First-principles data

At the r²SCAN+D3(BJ)-ATM level, a Ti-on-Sc substitution in ScCuSi (P31m, no. 157) (1/9 substitution) shows a near-Fermi-level density of states (DOS, window half-width ≈ 0.4 eV) of 0.247 states/eV per atom.
At the GGA-PBE level, a (110) slab of zinc-blende AlP (F-43m, no. 216) (thickness t = 13.6 Å) shows an E_vac − E_CBM of 4.6 eV.
At the r²SCAN level, a (11-20) slab of WC-type NbN (thickness t = 5.9 Å) shows a near-Fermi-level density of states (DOS, window half-width ≈ 0.2 eV) of 0.585 states/eV per atom.
According to r²SCAN+rVV10, a (110) slab of D03 Fe3Co (thickness t = 6.0 Å) (remark: doubtful: it includes the strain energy of another functional's geometry) has a surface energy of 2.9 J/m².
According to GGA-PBEsol, RbWN2F (P4/mmm) has a formation energy of -0.8 eV atom⁻¹.
At the GGA-PBEsol level, a neutral vacant Ge site (site 1 of 9) in Ge3Si (Cm, no. 8) (in the silicon-rich limit, using a cell of 36 atoms) (remark: doubtful: it includes the strain energy of another functional's geometry) shows an E_f of 2.7 eV.
According to GGA-PBEsol, a (11-20) slab of Al2CTe (R3m, no. 160) (thickness t = 7.2 Å) has a surface energy of 0.6 J/m².
According to MACE-MPA-0 (machine-learned potential), Sn3Ge4Si3 (Cm, no. 8) has an average volume per atom of 26 Å³/atom.
At the MACE-MPA-0 (machine-learned potential) level, a (010) slab of GaNbO4 (Cmmm, no. 65) (thickness t = 10.0 Å) shows a surface energy of 0.3 J/m².
According to GGA-PBE, P substituting for O in MgO (I4/mmm) (under +0.8% of biaxial strain in the (001) plane, 1 in 27) has a substitution energy of 9.3 eV.
According to GGA-PBEsol, a (010) slab of In6P5As (Cm, no. 8) (thickness t = 18.8 Å) has an E_vac − E_CBM of 4.3 eV.
According to PBE+D3(BJ), a Ta-on-Mo substitution (site 1 of 3) in WMo3S4Se4 (P3m1, no. 156) (1/9 substitution) has an a of 3.224 angstrom, a unit-cell parameter c of 24.80 angstrom, a ⟨d⟩ from the doped site to its 6 NNs of 2.554 angstrom and a relative variation of the volume per atom of 0.462 %.
According to r²SCAN+D3(BJ), AsSbCl3I3 (P3, no. 143) has an a of 7.456 angstrom, a unit-cell parameter c of 6.242 angstrom, a mass density of 3.778 g/cm3, a nearest-neighbor distance averaged over all atoms of 2.503 angstrom and a mean interlayer distance of 6.242 angstrom.
At the GGA-PBEsol level, a (100) slab of PtPdSi2 (Pmn21, no. 31) (thickness t = 5.3 Å) shows a near-Fermi-level density of states (DOS, window half-width ≈ 0.2 eV) of 0.389 states/eV per atom.
According to PBE+D3(BJ), a 2D sheet of Sn5ZnO6 (Pm, no. 6) (1 layer thick) has a formation energy of -1.2 eV atom⁻¹.
According to GGA-PBE, Ge substituting for B in In2BAs3 (P3m1) (under +3% of biaxial strain in the (0001) plane (on the ordered crystal's own axes), 1 in 4) (remark: doubtful: the cells may differ in a second way, such as a distortion that only some of them made, so their differences needn't come from the stated change) has a substitution energy of -2.3 eV.